Simulation summary

* Co4PdNi [P-6m2, no. 187]: PET-OMat-S (machine-learned potential) ΔEf 0.05 eV per atom
* Sr2Ag2ZrS5 [C2/m]: PBEsol polycrystalline shear modulus in the Voigt-Reuss-Hill approximation 30.98 GPa, E_VRH 81.10 GPa, ν (Hill average) 0.309, longitudinal sound velocity vl (polycrystalline) 4.768 km/s, shear sound speed (polycrystalline) 2.506 km/s
* KTaO3 [C2/c, no. 15], (001) surface plane, 10.5 Å thick film: PBEsol calculated Eg 3.70 eV; vs experimental value: bulk KTaO3 (perovskite, Pm-3m): band gap 3.5 eV (approximate)
* ScZr3Ru4 [R-3m, no. 166]: PBEsol atomic volume 16.6 Å3/atom
* Hf2NbAl [P4/mmm, no. 123], Al_Hf[0] defect, cell size N_atoms = 32: PBEsol density of electronic states g(E) within roughly 0.4 eV on either side of the Fermi level 0.884 states/eV per atom
* FeCoNi4 [Pmm2, no. 25]: PET-OMat-S (machine-learned potential) (remark: without LO-TO splitting) maximum zone-center phonon frequency (no LO-TO splitting) 275 cm-1
* MgVO3 [Cmcm, no. 63], In_Mg defect, 1 of 6 replaced: r2SCAN+rVV10 (remark: doubtful) calculated maximum bandgap in the neighbourhood of the Fermi energy 2.020 eV
* Hf2RhNiCu2Al2 [P-4m2, no. 115], Hf_Ni[0] defect, 32 atoms per supercell, pure elements as reference: PBEsol defect formation enthalpy ΔHf 3.32 eV
* Sc2GaAlN4 [C2/m, no. 12], Al_Sc[0] defect, 32 atoms per supercell, pure elements as reference: r2SCAN defect formation enthalpy ΔHf 1.73 eV
* Hf2Nb2CN3 [P4/mmm, no. 123]: optB88-vdW density of electronic states g(E) within roughly 0.4 eV on either side of the Fermi level 0.415 states/eV per atom
* Hf2ScNb5C8 [Cmmm, no. 65], dopants far apart: PET-MAD-S 1.6 (machine-learned potential) energy change ΔE on forming the pair from isolated defects 0.138 eV
* LaMnGe [P4/nmm, no. 129], V_Ge[0] defect, 24 atoms per supercell, pure elements as reference: HSE06 (remark: doubtful: it includes the strain energy of another functional's geometry) defect formation enthalpy ΔHf 2.57 eV
* BiSb3SeTe5 [Pm, no. 6]: r2SCAN+D3(BJ) (remark: doubtful: the gap is so narrow that the bands may be inverted) mh* (harmonic average over directions) 0.104 mₑ
* CdZn2SeTe2 [I-4m2]: PBEsol atomic volume 27.9 Å3/atom
* YSc4N5 [C2/m]: r2SCAN lattice parameter a 10.77 Å, b-axis lattice constant 3.247 Å, c-axis length 7.967 Å
* Hf2S [P6_3/mmc, no. 194], In_Hf defect, 1 of 16 replaced: MACE-MPA-0 (machine-learned potential) substitution energy E_sub 1.22 eV
* AgTlO2 [R-3m, no. 166], (10-10) surface plane, 9.9 Å thick film: r2SCAN mean nearest-neighbor separation 2.076 Å, height difference between the highest and lowest nuclei in the film 9.099 Å, minimum nearest-neighbour distance 1.933 Å
* CaSc2Cu9 [C2/m, no. 12], Cu_Sc[0] defect, cell size N_atoms = 36: r2SCAN (remark: doubtful: the k-mesh, or the interpolation on it, may be too coarse) density of electronic states g(E) within roughly 0.4 eV on either side of the Fermi level 0.528 states/eV per atom
* InGaNAs [Cm, no. 8], (010) surface plane, 9.2 Å thick film: HSE06 calculated Eg 0.31 eV
* Sc2GeTe [R3m], (11-20) surface, 7.9 Å film: r2SCAN (remark: doubtful: it includes the strain energy of another functional's geometry) specific surface energy 1.16 J m-2
* Al8C2S3O5 [P1]: PBEsol atomic volume 14.5 Å3/atom
* Sc2CF2 [P-3m1, no. 164], Si_C defect, Si doping level: 25%: HSE06+D3 lattice parameter a 3.458 Å, c-axis length 6.149 Å, avg. dopant–NN distance (6 neighbors) 2.498 Å, lattice volume change on a per-atom basis 0.951 %
* RuPt [P4/nmm], (110) surface, 5.7 Å film: r2SCAN+D3(BJ)-ATM specific surface energy 2.95 J m-2
* RbNbS3 [Cmc2_1, no. 36], (110) surface plane, 12.2 Å thick film: LDA (remark: doubtful: it includes the strain energy of another functional's geometry) specific surface energy 0.16 J m-2
* La2AuGe [P2_1/m, no. 11], V_Ge[0] defect, 32 atoms per supercell, pure elements as reference: PBEsol defect formation enthalpy ΔHf 2.19 eV
* Sc4ZrNi2Bi [Fmmm, no. 69], Pb_Bi defect, 1 of 4 replaced: PBEsol density of electronic states g(E) within roughly 0.4 eV on either side of the Fermi level 1.118 states/eV per atom
* Rh4NiIn5 [P4/mmm]: r2SCAN+rVV10 density of electronic states g(E) within roughly 0.2 eV on either side of the Fermi level 0.417 states/eV per atom
* YMn2Ge2 [Fmmm, no. 69]: v2-sregTM calculated Eg 0.00 eV
* In2Al2N3P [Pm, no. 6], C_N defect (site 1 of 3), 1 of 12 replaced: r2SCAN+SOC (remark: doubtful: it includes the strain energy of another functional's geometry) substitution energy E_sub 2.19 eV
* MgB2C2 [Pnnm, no. 58], (001) surface plane, 6.9 Å thick film: mBEEF (remark: doubtful: it includes the strain energy of another functional's geometry) specific surface energy 2.64 J m-2
* Cd5STe4 [Cm, no. 8], (010) surface plane, 4.5 Å thick film: r2SCAN+D4 (remark: doubtful: it includes the strain energy of another functional's geometry) specific surface energy 0.31 J m-2
* TlGeI3 [Pnma, no. 62]: r2SCAN calculated maximum bandgap in the neighbourhood of the Fermi energy 2.205 eV, calculated HOMO-LUMO energy gap ΔEHL 2.205 eV